Simulation summary

(11-20)-oriented In3GaAlP5 surface (#160), 4.0 Å thick
functional: r²SCAN
theoretical E_g^dir: 2.416 eV

LaAlO3 (#140), neutral O self-interstitial (O_{i}), pure-element reservoirs, 40-atom supercell
functional: r²SCAN
E_f: 2.56 eV

YScInN3 (#156), Sn on the Sc site (Sn_{Sc}), on 1 of 4 sublattice sites
functional: vdW-DF
remark: doubtful: it includes the strain energy of another functional's geometry
energy of substitution: 5.88 eV

PdNb2S6 (#12), two-dimensional crystal, 1L
functional: PBE+D3(BJ)
WF: 5.63 eV

CuCrS2 (#160), neutral antisite S on the Cu sublattice (S_{Cu}), referenced to the elemental phases, 28 atoms per supercell, biaxial ε_∥ = +3% in (0001)
functional: WC
remark: doubtful: it includes the strain energy of another functional's geometry
E_f: 1.35 eV

In4As3P (#215)
functional: PBEsol
theoretical energy gap: 0.00 eV

L12 ZrAl3
functional: PBEsol
D_calc: 4.231 g/cm^3
average distance from each atom to its closest neighbor: 2.880 Å
cell length a: 4.073 Å
mean interatomic distance between zirconium and its 12 nearest neighbouring atoms: 2.880 Å
mean interatomic distance between aluminum and its 12 nearest neighbouring atoms: 2.880 Å
lab value: a = 4.05 Å (L12 (α′, metastable)); ZrAl3 (tetragonal, I4/mmm): density 4.1 g/cm³

2H ε-GaSe, two-dimensional crystal, layer count 3
functional: PBE+D3(BJ)
average distance from each atom to its closest neighbor: 2.468 Å
thickness between the outermost atoms: 20.71 Å
average spacing between neighboring layers: 7.940 Å

(010)-oriented CrPd3Co2O6 surface (#12), 4.3 Å thick
functional: PBEsol
average distance from each atom to its closest neighbor: 1.880 Å
film thickness (nucleus to nucleus): 2.781 Å
shortest interatomic distance: 1.824 Å

LuLaTe6 (Amm2), sheet, 2 layers
functional: PBE+D3(BJ)
remark: doubtful
WF: 4.79 eV

K (#229)
functional: PBEsol
cell length a: 5.151 Å
D_calc: 0.950 g/cm^3
average distance from each atom to its closest neighbor: 4.461 Å
shortest interatomic distance: 4.461 Å
lab value: a = 5.247 Å (bcc), density 860 kg/m³ (at STP)

In2Te2S (#8)
functional: LDA
remark: doubtful: it includes the strain energy of another functional's geometry
E_form: -0.34 eV/atom

InAl2GaAs3Sb (#8)
functional: SevenNet-l3i5+D3(BJ) (machine-learned potential)
Hill shear modulus: 24.49 GPa
Young's modulus (Voigt–Reuss–Hill average): 64.68 GPa
largest normal-mode wavenumber at the simulation cell's Brillouin-zone center: 346.3 1/cm
E_mix (ref. InGa3As3Sb and InAl3As3Sb, both Cm): 9.377 meV atom⁻¹
Hill-averaged Poisson ratio: 0.321
empirically estimated Vickers hardness: 3.698 GPa

Au (#225)
functional: AM05
remark: doubtful: the k-mesh, or the interpolation on it, may be too coarse
average DOS within approximately ±0.4 eV of the Fermi level: 0.342 states/eV per atom

Si3CGe2 (P3m1), under +2.25% of biaxial strain in the (0001) plane (on the ordered crystal's own axes)
functional: PBEsol
cell length a: 3.724 Å
cell parameter along the c axis: 9.034 Å

Ge3SnSi2N8 (#6)
functional: PBEsol+D3
remark: doubtful
m_h* (harmonic average over directions): 8.751 m_e

WMoSe3Te (#12), two-dimensional crystal, layer count 2
functional: HSE06@PBE
theoretical E_g^dir: 1.660 eV

TiMoP2 (Imm2), (010) surface, 9.9 Å film
functional: PBE
surface energy: 2.42 J/m²

AuCuSn2 (P-3m1), (11-20) surface, 6.5 Å film
functional: PBEsol
average DOS within approximately ±0.2 eV of the Fermi level: 0.576 states/eV per atom

HfZrS3O (Amm2)
functional: SevenNet-0 (machine-learned potential)
Hill shear modulus: 40.55 GPa
Young's modulus (Voigt–Reuss–Hill average): 106.7 GPa
largest normal-mode wavenumber at the simulation cell's Brillouin-zone center: 484.6 1/cm
Hill-averaged Poisson ratio: 0.316
longitudinal wave velocity of the polycrystalline aggregate: 5.314 km s⁻¹
polycrystalline transverse sound velocity: 2.759 km s⁻¹

(110)-oriented rocksalt BaO surface (#225), 5.9 Å thick
functional: AM05
surface energy: 1.13 J/m²

1T-PtSe2
functional: rev-vdW-DF2
average DOS within approximately ±0.2 eV of the Fermi level: 0.212 states/eV per atom

(001)-oriented monoclinic Ni3Se4 surface, 10.5 Å thick
functional: PBEsol
surface energy: 1.03 J/m²

SnSi13 (#146), neutral Si vacancy defect (Vac_{Si}) (site 1 of 5), 42-atom simulation cell
functional: rVV10
maximum site-projected spin moment: 0.005 μ_B